DFT results

Formula	Symmetry	Method	Remark	Theoretical E_gap [eV]
VPdAsO	P4/nmm	r2SCAN	-	0.0
Sr2(CN2)BrCl	Cm	HSE06	-	5.3
InZr3F15	R-3c	r2SCAN	-	6.3
PuHBr2	P6_3/mmc	HSE06	-	3.1
La3CTe	Pnma	r2SCAN+rVV10	-	0.0
Ti4TaCo	Cmmm	r2SCAN	-	0.0
PdP2O7	P2_1/c	HSE06	-	2.6
LaPd5	P6/mmm	r2SCAN	-	0.0
Sr2LaAl2O7	I4/mmm	HSE06	-	0.0
Bi4(Te2O10)(IO3)2Cl2	Cc	HSE06	-	4.3
Sc3Ru3SiAs2	P-62m	r2SCAN	-	0.0
GdSb3O9	P2_1/m	HSE06	-	3.3
Ho5ErN6	C2/m	HSE06	4f levels left out	0.9
La4SiTe2Se	P2/m	HSE06	-	0.0
Pd3PtIn2	Cmmm	r2SCAN	-	0.0
In2TeS2	I4_1md	GW (G0W0@r2SCAN)	-	3.0